{"compound": "Ca7 O32 Zn1 Zr12", "space_group": "Cm", "method": "HSE06", "calculated energy band gap [eV]": 5.17}